DFT-LDA run on TiReSe4 in P-6m2, at 0.5 GPa finished: net magnetization = 0.00 μ_B/atom
GGA-PBEsol run on barium monosulfide in P6_3/mmc, starting from the wurtzite structure finished: formation energy from the elements = -2.01 eV/atom [measured: BaS (NaCl type, Fm-3m): formation enthalpy -2.298 eV/atom (298 K)]
revPBE run on L10 FeNi finished: formation energy from the elements = -0.08 eV/atom
HSE run on Ti2WHfO8 in Cmm2 finished: largest on-site spin moment = 0.497 Bohr magnetons
GGA-PBE run on Co2NiSi6 in I4/mmm, +2.4% biaxial strain in the (001) plane, other dimensions held finished: lowest optical phonon frequency at Γ (imaginary shown as negative) = 130.1 cm⁻¹
GGA-PBE run on TiSc2SiO7 in Cm, biaxial ε_∥ = -1.2%, (001) plane finished: unit cell dimension a = 6.388 Å, b-axis lattice constant = 8.666 Å, lattice parameter c = 5.056 Å, density = 3.365 g cm⁻³, average nearest-neighbor distance ⟨d_NN⟩ = 1.786 Å, minimum first-shell distance around O = 1.629 Å
GGA-PBEsol run on ordered CdS0.5Se0.5 in P3m1 (remark: without LO-TO splitting) finished: highest phonon wavenumber at q = 0 (without LO–TO splitting) = 264 cm⁻¹
r²SCAN run on CSi5 in P-6m2 finished: density = 2.530 g cm⁻³, average nearest-neighbor distance ⟨d_NN⟩ = 2.130 Å, unit cell dimension a = 3.576 Å, lattice parameter c = 18.07 Å, avg. NN distance at the C site (4 neighbors) = 2.086 Å